First-principles data

formula, space group, system, theory, remark, result
V2CrB6, P6/mmm, "(10-10) surface, 17.8 Å film", rMS-RPBEl, doubtful: it includes the strain energy of another functional's geometry, surface energy γ 3.09 J/m²
Fe2Sc4Si3Ge, Cm, -, MACE-MPA-0 (machine-learned potential), -, G_Hill 62.36 GPa; Young's modulus (Voigt–Reuss–Hill average) 156.1 GPa; largest normal-mode wavenumber at the simulation cell's Brillouin-zone center 354.8 1/cm; mixing enthalpy with respect to Immm FeSc2Si2 and Immm FeSc2Ge2 9.287 meV atom⁻¹; ν (Hill average) 0.252; longitudinal sound velocity vl (polycrystalline) 6.417 km/s
Pd2Au4In3, C2/c, -, HSE06, -, electronic DOS in a window of about ±0.4 eV centered on the Fermi energy 0.252 states/eV per atom
Sr4Zn3HgO8, R-3m, -, SG4, -, mixing enthalpy with respect to R-3m SrZnO2 and R-3m SrHgO2 6.454 meV atom⁻¹
PdGe3P2, P1, -, r2SCAN, -, density 5.718 g/cc; average nearest-neighbor distance ⟨dNN⟩ 2.370 Å; length of lattice vector a 5.008 Å; lattice parameter b 5.709 Å; length of lattice vector c 8.301 Å; average distance from Ge to its 4 nearest neighbors 2.426 Å
Hf3Zr3In, P6_3/m, "point defect B(i)×, 28-atom cell, from the pure elements", SevenNet-l3i5 (machine-learned potential), -, defect formation energy -1.14 eV
BaSnO3, Imma, -, PBEsol, -, length of lattice vector a 5.828 Å; lattice parameter b 8.237 Å; length of lattice vector c 5.838 Å
MgSc2Ni (110), P4/mmm, 4.5 Å film, PET-OMat-S (machine-learned potential), -, surface energy γ 1.00 J/m²
hafnium(IV) iodide, P2/c, -, rMGGAC, -, theoretical max. energy gap near EF 2.801 eV; theoretical HOMO-LUMO energy gap ΔEHL 2.801 eV
WMo2Se2Te4, P3m1, "point defect P(Te) (site 2 of 4), 1 in 28", r2SCAN+rVV10, -, total spin moment ms of the cell 1 Bohr magnetons; largest local spin magnetic moment μ_spin 0.233 Bohr magnetons
orthorhombic silicon disulfide, -, "point defect W(Si), 1 in 16", HSE06, doubtful: it includes the strain energy of another functional's geometry, ΔE_sub 2.77 eV
Ge4Si11C, Cm, "neutral Si vacancy (site 5 of 11), 32-atom cell", PBEsol, -, average displacement of first-nearest-neighbor atoms away from the defect site -0.387 Å; largest displacement magnitude among host-lattice atoms 1.046 Å